Computed values

Within DFT-r2SCAN, Sc3Ti5N8 [R-3m] is found to have a superconducting gap variation over the Fermi surface (r2SCAN) of 61 %, a r2SCAN superconducting coherence length in the clean limit of 134 nm, a London magnetic penetration depth of the defect-free crystal from r2SCAN of 47 nm, a r2SCAN-calculated λ × mean-squared phonon energy of 1037 meV² and a r2SCAN logarithmically averaged phonon energy ħω_log of 34.1 meV.
ScTi2N2 [Immm] was studied in DFT-r2SCAN, where its superconducting gap variation over the Fermi surface (r2SCAN) equals 106 %, its r2SCAN superconducting coherence length in the clean limit equals 91 nm, its London magnetic penetration depth of the defect-free crystal from r2SCAN equals 61 nm, its r2SCAN-calculated λ × mean-squared phonon energy equals 1058 meV², its r2SCAN logarithmically averaged phonon energy ħω_log equals 38.4 meV and its Jd (clean limit) equals 29.6 MA/cm².
rhombohedral CN3Ti4 [R-3m] was studied in DFT-r2SCAN, where its superconducting gap variation over the Fermi surface (r2SCAN) equals 44 %, its r2SCAN superconducting coherence length in the clean limit equals 94 nm, its London magnetic penetration depth of the defect-free crystal from r2SCAN equals 39 nm, its r2SCAN-calculated λ × mean-squared phonon energy equals 1184 meV² and its electron-phonon-coupling-weighted log-average phonon energy equals 36.3 meV.
ScZr2Bi [Cmcm] was studied in DFT-r2SCAN, where its superconducting gap variation over the Fermi surface (r2SCAN) equals 84 %, its r2SCAN superconducting coherence length in the clean limit equals 253 nm, its London magnetic penetration depth of the defect-free crystal from r2SCAN equals 92 nm, its r2SCAN-calculated λ × mean-squared phonon energy equals 138 meV² and its r2SCAN logarithmically averaged phonon energy ħω_log equals 14.4 meV.
orthorhombic InNiSc [Pmma] was studied in DFT-r2SCAN, where its superconducting gap variation over the Fermi surface (r2SCAN) equals 41 %, its r2SCAN superconducting coherence length in the clean limit equals 189 nm, its London magnetic penetration depth of the defect-free crystal from r2SCAN equals 78 nm, its λep⟨(ħω)²⟩ equals 160 meV² and its r2SCAN logarithmically averaged phonon energy ħω_log equals 13.1 meV.
rhombohedral Ho5S4 [R-3m] was studied in DFT-r2SCAN, where its superconducting gap variation over the Fermi surface (r2SCAN) equals 25 %, its r2SCAN superconducting coherence length in the clean limit equals 185 nm, its London magnetic penetration depth of the defect-free crystal from r2SCAN equals 79 nm, its r2SCAN-calculated λ × mean-squared phonon energy equals 155 meV² and its electron-phonon-coupling-weighted log-average phonon energy equals 11.3 meV.
Within DFT-r2SCAN, cubic BN3Zr4 [Pm-3m] is found to have a superconducting gap variation over the Fermi surface (r2SCAN) of 59 %, a r2SCAN superconducting coherence length in the clean limit of 120 nm, a London magnetic penetration depth of the defect-free crystal from r2SCAN of 46 nm, a r2SCAN-calculated λ × mean-squared phonon energy of 1058 meV², a r2SCAN logarithmically averaged phonon energy ħω_log of 31.6 meV and a Jd (clean limit) of 39 MA/cm².
ScC [Pnma] was studied in DFT-r2SCAN, where its superconducting gap variation over the Fermi surface (r2SCAN) equals 67 %, its r2SCAN superconducting coherence length in the clean limit equals 252 nm, its London magnetic penetration depth of the defect-free crystal from r2SCAN equals 127 nm, its r2SCAN-calculated λ × mean-squared phonon energy equals 795 meV² and its r2SCAN logarithmically averaged phonon energy ħω_log equals 36.7 meV.